| Compound | Case | Functional | Remark | Vertical level above valence band of β-Ga2O3 (charge 0 to -1) [eV] | E_rel (q: 0 → -1, after the vertical transition) [eV] | Vertical level above valence band of β-Ga2O3 (charge -1 to 0) [eV] | E_rel (q: -1 → 0, after the vertical transition) [eV] | ΔQ = (Σ mi ΔR_i²)^½ between charge states 0 and -1 [amu^½ Å] |
|---|---|---|---|---|---|---|---|---|
| interstitial H near the interface of amorphous Al2O3 on β-Ga2O3(-201) | on the a-Al2O3 side, 1.2 Å from interface 2, bonds: 1 O at charge +1, 1 Ga at charge -1 | HSE06 | one site in one model; a metastable level; this method missed its lab check; includes rebonding | 4.44 | 2.22 | 0.79 | 1.42 | 3.5 |